Simulation summary

1. Sr2MnAsO6 (I4/m): r2SCAN+U shortest As–O distance 1.80 Å, shortest Mn–O distance 1.93 Å, shortest Sr–O distance 2.62 Å
2. Tl2MgC2O6 (R-3, rhombohedral): r2SCAN+rVV10 shortest C–O distance 1.29 Å, shortest Mg–O distance 2.06 Å, shortest Tl–O distance 2.54 Å